r²SCAN on r²SCAN+rVV10 geometries predicts that adsorbed atomic O on hydroxylated monoclinic ZrO2(-111), with 4.5 bridging OH per nm² (coverage 0.75 per nm²) (remark: a bond of the surface opens) has a vacuum-level shift upon adsorption (vs. the adsorbate-free surface) of 0.02 eV.
r²SCAN on r²SCAN+rVV10 geometries predicts that the adsorbed product of the step O-H* + Sn(NMe2)4 → O-Sn(NMe2)3* + HNMe2 on hydroxylated m-HfO2(-111) with 2.3 terminal OH, 2.3 bridging OH and 2.3 H2O per nm² (surface coverage 0.76 nm⁻²) (remark: the product may have lower forms) has a vacuum-level shift upon adsorption (vs. the adsorbate-free surface) of -0.12 eV.